Computed values

| Compound | Space group | Case | Functional | Result |
|---|---|---|---|---|
| Al₃Co₄Ti | I4/mmm, no. 139 | at 3 GPa | r2SCAN meta-GGA | lattice constant a 4.023 Å; lattice constant c 11.42 Å; density 6.552 g/cm³; mean distance to the nearest neighbour 2.454 Å; shortest distance from Co to its first shell of neighbours 2.447 Å; longest distance from Co to its first shell of neighbours 2.475 Å |
| Ti₂C (dititanium carbide) | P3̄m1, no. 164 | - | PBEsol+DMFT | largest lasting moment of a d shell in the paramagnet 0.104 μB; largest instantaneous moment of a d shell 1.561 μB; mass enhancement of the quasiparticles 1.134 |